Simulation summary

[DD-r2SCAN] cubic Y2O3 (Ia-3), Zn(Y) center, Y site, CN = 6 (O), d_avg = 2.28 Å, M = 2 μB (q = +1), 1 μB (q = 0) (remark: the same atoms are lower as another defect): transition level above valence band (+1/0) = 1.58 eV, transition level below conduction band (+1/0) = 5.23 eV
[r2SCAN+rVV10] α-cristobalite SiO2(101) surface with 4.9 single silanol groups per nm², loss peak (mostly the O-H stretch of OH bonded to B) in the infrared difference spectrum (after less before, reacting groups only, field normal to the surface, 20 cm-1 line width) of the step B-O-H* + Hf(NMe2)4 → B-O-Hf(NMe2)3* + HNMe2 (earlier: BCl3 binds at O-H and loses Cl as HCl, then H2O replaces the grafted group's Cl with OH, releasing HCl (twice)), computational cell 1.6 nm² in area (remark: such values missed their lab check in r2SCAN+rVV10; the product may have lower forms): harmonic wavenumber = 3809 cm-1
[LAK on r2SCAN geometries] amorphous In-Ga-Zn-O (In:Ga:Zn = 2:1:1), O atom (bonded to 3 In and 1 Zn; 2.65 Å from the defect) at an O vacancy holding one H (charge -1; as H on metal; the missing O was bonded to 1 Ga and 2 Zn; nearest metals Zn at 1.6 Å, Ga at 1.6 Å, Zn at 2.6 Å, Zn at 2.7 Å and Zn at 3.4 Å) (remark: such values missed their lab check; a learned potential made the glass; it may ionize in a larger cell; metals trap two of the electrons, and in HSE06 such forms are almost never as stable as charge +1): quadrupole coupling C_Q of ¹⁷O = 3.57 MHz
[DFT-PBEsol] SnS-structured monolayer SnGeSeTe with Ge and Se uppermost and Sn and Te lowermost, uniform switching path, fixed lattice constants (remark: not checked against measurements; the gap closes away from the polar form, so it's sensitive to the k-mesh): switching barrier = 120.11 meV per 4-atom cell
[r2SCAN+rVV10] HfO2 + 6.25 at.% Y + 6.25 at.% Nb (cation basis), orthorhombic Pbca, antipolar, in-plane lattice fixed to the polar phase's (001) plane at +2% biaxial strain, most stable orientation of this phase, one Hf28Y2Nb2O64 special quasirandom structure: mean Bader charge of Y = 2.25 e, mean Bader charge of Hf = 2.73 e, mean Bader charge of Nb = 2.88 e, mean Bader charge of O = -1.35 e
[r2SCAN with a full core hole] amorphous In-Ga-Zn-O (In:Ga:Zn = 1:4:1), O atom (neighbours Ga at 1.81 Å (which has 4 O), Ga at 1.90 Å (3 O), Ga at 2.04 Å (5 O); 2.89 Å from the defect) at an O vacancy (charge 0; the missing O was bonded to 1 In and 2 Ga; nearest metals Ga at 1.3 Å, Ga at 1.6 Å, In at 2.2 Å, In at 3.4 Å and Ga at 3.4 Å), smeared by 1 eV, energy axis anchored to the peak position measured for ZnO (remark: not checked against measurements; a learned potential made the glass): peak cross-section of the O K-edge absorption (1st of 3 peaks) = 1.14 Mb, peak cross-section of the O K-edge absorption (2nd of 3 peaks) = 0.81 Mb, peak cross-section of the O K-edge absorption (3rd of 3 peaks) = 0.65 Mb
[DFT-r2SCAN] cubic GaSb (F-43m), one-dimensional strain normal to (110), laterally clamped: true tensile stress (at 1.2% tensile strain) = 1.21 GPa, true tensile stress (at 3% tensile strain) = 2.85 GPa, true tensile stress (at 6% tensile strain) = 5.20 GPa, true tensile stress (at 9% tensile strain) = 7.07 GPa, true tensile stress (at 12% tensile strain) = 8.51 GPa, true tensile stress (at 15% tensile strain) = 9.56 GPa
[rev-vdW-DF2] reaction Al(C2H5)(Cp)* → Al(Cp)* + C2H5* on Al-terminated D023-ZrAl3(110) (remark: this method puts whole depositions too far uphill): reaction energy (each species adsorbed separately) = -0.11 eV
[r2SCAN+rVV10] M-phase (P21/c) HfO2 (111) film with 6 layers of metal ions and vacuum on both sides, bare, doped with 2 N for O and 1 O vacancy per 49 Å² cell, dopants in the outermost cation layer (remark: not checked against measurements; the k-mesh can miss a band edge): ionisation energy (face near the dopants) = 6.17 eV, ionisation energy (far face) = 6.89 eV, electron affinity (face near the dopants) = 2.30 eV, electron affinity (far face) = 3.02 eV, calculated band gap (counting any surface states) = 3.9 eV
[HISS] three-coordinated Si defect (2 × Si, 1 × O neighbors) near the interface of Si(001) with HfSiO4, 0.7 Å into the Si from interface 1, the upper (001) face of Si against HfSiO4, total charge -1, reaction: Si-H + H in a bond of the channel → bare Si + H2 (remark: one path at one site in one model; the bonds that change differ from those named; the same calculation in HSE06 missed its lab check): reverse barrier = 0.34 eV
[DFT-PBEsol] Pt (Fm-3m), open step along [11-2] on the (111) surface, unreconstructed, one layer high, from the vicinal (132) surface with terraces 5.5 Å wide (remark: the same calculation in r2SCAN+rVV10 missed its lab check): step formation energy per period = 896 meV, step formation energy per length = 186.9 meV/Å
[HSE06 at r2SCAN's lattice] w-AlN, Si(Al)–Ti(Al) pair, q = +1, point group C1: mean distance from Si to 4 N neighbours (for the defect's Si) = 1.768 Å
[rev-vdW-DF2] vtms adsorbed on Al/Cu-terminated η2-CuAl(001) (axes b < c < a), vtms: vinyltrimethylsilane, SiC5H12 (remark: this method missed its lab check): adsorption energy (negative if bound) = -1.67 eV, formation energy (against CH4(g), SiH4(g) and H2(g)) = 1.47 eV
[B3LYP-D4/C-PCM] the second transition state in the aqueous cleavage of the W-O bond of WO2(OH)-OWO2OH (a cluster model of WO3) by HF2⁻, 4 further explicit waters, etchant at 1 mol/L, a path on which the metal first binds the new group; at this point: W-F forms: W-O distance (bond to the leaving group) = 1.899 Å, magnitude of the imaginary frequency = 73 cm-1, W-F distance (forming bond) = 3.428 Å, angle between the forming bond and the bond to the leaving group = 71 degrees
[r2SCAN + transition-state theory] F interstitial in 3:1:2 (In:Ga:Zn) amorphous In-Ga-Zn oxide, site-averaged value (remark: a learned potential made the glass; not checked against measurements; a lower hop is often missed; one hop doesn't show how mobile it is): log10 of the lowest-barrier hop's rate per second (charge -1, F moves to another place, at 100 °C) = -0.9, log10 of the lowest-barrier hop's rate per second (charge -1, F moves to another place, at 250 °C) = 3.1, log10 of the lowest-barrier hop's rate per second (charge -1, F moves to another place, at 400 °C) = 5.3
[DFT-r2SCAN] amorphous oxide of In and Ga in the atomic ratio 1:5, Ga atom (bonded to 4 O at 1.83 to 1.86 Å), quenched, defect-free, sample ID 4 (remark: such values missed their lab check; a learned potential made the glass; the sign means little, as η is near 1): quadrupole coupling C_Q of ⁷¹Ga = 14.7 MHz, field-gradient asymmetry η = 0.96
[HSE06 on r2SCAN geometries] amorphous oxide of Ga and Zn in the atomic ratio 2:1, O atom (bonded to 2 Ga and 1 Zn; 2.94 Å from the defect) at interstitial H (charge -1; as a hydroxyl; nearest metals Ga at 2.5 Å, Zn at 2.5 Å, Zn at 2.5 Å, Zn at 2.6 Å and Ga at 2.7 Å) (remark: such values missed their lab check; a learned potential made the glass; metals trap two of the electrons; includes a lasting rearrangement of the glass): quadrupole coupling C_Q of ¹⁷O = 5.61 MHz
[transition-state theory on RPBE with r2SCAN+rVV10's prefactor] one adsorbed Re atom on an Au(111) substrate (remark: the same calculation in r2SCAN+rVV10 missed its lab check on barriers; only a scale, as the barrier is under 3 kT): rate per path of hopping in the easiest direction (250 °C) = 2e+11 s⁻¹, rate per path of hopping in the easiest direction (400 °C) = 3.3e+11 s⁻¹
[PBE0-D3(BJ)//ωB97X-D3(BJ)] gas-phase dissociative ionization e⁻ + SbCl3(NMe3) → SbCl2(NMe3)⁺ + Cl + 2 e⁻ (remark: not checked against measurements): thermochemical threshold energy at 0 K = 9.49 eV
[ωB97M-V//ωB97X-D3(BJ)] gaseous Ir(PH2)F5 (remark: spin-contaminated; a ground state's spin is unsure; a species has a lower, rearranged form): ground-state spin multiplicity = 2
[DFT-HSE06] SiO2/4H-SiC structure (polar faces) after nitridation, O atom (bonded to 2 Si at 1.63 to 1.64 Å with an angle of 127°; 2.4 Å from the defect's centre; 2.3 Å into the amorphous SiO2 from the interface at the C face (000-1) of 4H-SiC) at an O vacancy (charge 0; 1.5 Å into the amorphous SiO2 from the interface at the C face (000-1) of 4H-SiC) in a stack (remark: one small model of the interface): intrinsic-atomic-orbital (IAO) charge of O (ground state) = -0.91 e
[ωB97M-V//ωB97X-D3(BJ)] gas-phase reaction Ru(cyclo[CHCHCHCHN])(EtCp) + C6H5OH → Ru(OC6H5)(cyclo[CHCHCHCHN]) + EtCpH, second reactant: a molecular model of a phenolic hydroxyl; surface modeled: an oxidised carbon mask, or a resist; EtCpH: 1-ethylcyclopentadiene (remark: not checked against measurements; the saddle lies below the separated products; part of the path wasn't followed, so the barrier may be higher): activation enthalpy at 298 K (from separated reactants, singlet path) = 184.2 kJ/mol
[DFT-HSE06] H added to a Si vacancy near the interface of amorphous SiO2 on amorphous InGaZnO4, distance from interface 1 into the amorphous SiO2: 1.8 Å (remark: one site in one model): net spin moment (charge state +1) = 2 μB, length of the H atom's shortest bond, to O (charge state +1) = 0.957 Å, intrinsic atomic orbital (IAO) charge of the H atom (charge state +1) = 0.41 e, largest Hirshfeld spin of one atom, on O (charge state +1) = 1.00 μB
[PW6B95-D3(BJ)//ωB97X-D3(BJ)] gas-phase ligand exchange Co(acac)2 + SiH(CH3)3 → CoH(acac) + Si(CH3)3(OC(CH3)(CHC(CH3)(O))), acac: acetylacetonate (remark: not checked against measurements): reaction enthalpy at 298 K = 139.1 kJ/mol
[DFT-HSE06] missing O atom near the interface of noncrystalline SiO2 with the β-Ga2O3(-201) surface, 6.1 Å into β-Ga2O3 from interface 2, site bonded to 4 Ga (remark: one site in one model; a metastable level; this method missed its lab check; includes rebonding): vertical level above valence band of β-Ga2O3 (charge +1 to 0) = 3.81 eV, relaxation energy after the vertical transition (charge +1 to 0) = 1.22 eV, vertical level above valence band of β-Ga2O3 (charge 0 to +1) = 1.21 eV, relaxation energy after the vertical transition (charge 0 to +1) = 1.38 eV, mass-weighted displacement ΔQ between the charge states (+1/0) = 4.6 amu^½ Å
[DFT-HSE06] HfZrO4 (Pc), Ag(Hf) center, polar orthorhombic phase, Hf and Zr in alternate (001) planes, charge 0, spin 1/2, about C1 symmetry, nucleus: O with 2 Hf at 2.10 to 2.14 Å, 1 Zr at 2.19 Å and 1 O at 2.20 Å, 2.2 Å from the atom with the most spin: principal ¹⁷O hyperfine value (smallest in size) = 3.01 MHz, principal ¹⁷O hyperfine value (middle in size) = 3.50 MHz, principal ¹⁷O hyperfine value (largest in size) = -168 MHz, core-polarization part of the isotropic ¹⁷O hyperfine coupling = 49.1 MHz
[HSE06 on r2SCAN geometries] amorphous In-Ga-Zn oxide (In:Ga:Zn = 2:1:2), Ga atom (bonded to 4 O; to 5 O without the defect; 3.55 Å from the defect) at an O vacancy (charge +2; the missing O was bonded to 2 In and 1 Zn; nearest metals In at 1.7 Å, In at 2.4 Å, Zn at 2.8 Å, Ga at 3.1 Å and Zn at 3.5 Å) (remark: such values missed their lab check; a learned potential made the glass): quadrupole coupling C_Q of ⁷¹Ga = -17.3 MHz
[DFT-PBEsol] bare α-Al2O3(0001), band of the C-H stretch of CH3 bonded to N (the higher in wavenumber of 2 such; 2 modes per cell) at the reacting site after the step SiMe2(NMe2)2 → SiMe2(NMe2)* + NMe2*, 1.4 nm² cell (remark: such values missed their lab check in r2SCAN+rVV10; other bonds also changed, which the equation doesn't show; the product may have lower forms): harmonic wavenumber (intensity-weighted mean) = 2994 cm-1
[TASK on r2SCAN geometries] heavily Pb-doped In2O3 (Ia-3) with 3.12% substitution on the In sublattice (9.5×10²⁰ cm⁻³), uncharged dopants in a regular array, each next to 6 oxygen atoms, r2SCAN lattice as before doping, point symmetry 2 at the dopant, SOC ignored (remark: not checked against measurements; another form is close in energy, and other methods may prefer it; its carriers are neither clearly free nor bound): calculated mean energy of the majority-spin impurity band in the gap (above the valence band edge) = 2.58 eV, calculated bottom of the majority-spin impurity band in the gap (above the valence band edge) = 2.12 eV, calculated top of the majority-spin impurity band in the gap (above the valence band edge) = 2.69 eV, filling of the majority-spin impurity band in the gap = 94 %, share on Pb of the majority-spin impurity band in the gap = 34 %, share on Pb's neighbors of the majority-spin impurity band in the gap = 44 %
[r2SCAN+rVV10] near-interface oxygen vacancy in a-Al2O3/a-SiO2, 0.9 Å into the amorphous SiO2 from interface 1, total charge 0, reaction: Si-Si + H2O → Si-OH + H-Si (remark: one path at one site in one model; an end point may not be fully relaxed; the path dips below its end; the products have a lower arrangement; not checked against measurements): energy of the final state relative to the neutral site alone and H2O in the gas = 0.19 eV
[DFT-r2SCAN] amorphous Ga2O3, O atom (bonded to 3 Ga; 3.42 Å from the defect) at an O vacancy with one H 2.3 Å away (charge -1; as H on metal; the missing O was bonded to 3 Ga; the metals nearest to the vacant site are Ga at 1.0 Å, Ga at 1.7 Å, Ga at 3.0 Å, Ga at 3.5 Å and Ga at 3.6 Å) (remark: not checked against measurements; a learned potential made the glass; metals trap two of the electrons; includes a lasting rearrangement of the glass; without the cell's charged background, about 0.2 eV higher per unit of positive charge; with the core hole its sign may differ): initial-state O 1s binding-energy shift (relative to its element's mean in the defect-free film) = 0.42 eV, initial-state O 1s binding-energy shift (relative to the same atom without the defect) = -0.10 eV
[HSE06 on r2SCAN geometries] amorphous In-Ga-Zn-O (In:Ga:Zn = 3:2:1), O atom (neighbours Ga at 1.82 Å (which has 4 O), Ga at 1.88 Å (5 O), In at 2.10 Å (5 O); 3.81 Å from the defect) at an O vacancy holding one H (charge -1; as H on metal; the missing O was bonded to 2 In, 1 Ga and 1 Zn; nearest metals Zn at 1.8 Å, Ga at 2.0 Å, In at 2.2 Å, In at 2.6 Å and In at 3.3 Å) (remark: such values missed their lab check; a learned potential made the glass; it may ionize in a larger cell; metals trap two of the electrons, and in HSE06 such forms are almost never as stable as charge +1; includes a lasting rearrangement of the glass): quadrupole coupling C_Q of ¹⁷O = 5.60 MHz, field-gradient asymmetry η = 0.33